[PBEsol on HSE06 geometries] AlN, missing Al atom complexed with O on the N site (V(Al)–O(N)), charge +1, spin 3/2, about Cs symmetry, nucleus: Al with 4 N at 1.87 to 1.89 Å, 1.89 Å from the atom with the most spin (remark: a state with opposed spins is lower; the ground state is unsure): ²⁷Al nuclear quadrupole coupling constant (NQCC) = 3.71 MHz, net unpaired spin inside the atomic Voronoi polyhedron = 0.002 electrons
[r2SCAN on HSE06 geometries] corundum (Al2O3), H interstitial defect complexed with Mg on the Al site (H(i)–Mg(Al)), charge +1, spin 1/2, about C1 symmetry, nucleus: Al with 6 O at 1.83 to 1.99 Å, 1.88 Å from the atom with the most spin (remark: this charge is never the stable one): ²⁷Al nuclear quadrupole coupling constant (NQCC) = -2.36 MHz, net unpaired spin inside the atomic Voronoi polyhedron = -0.008 electrons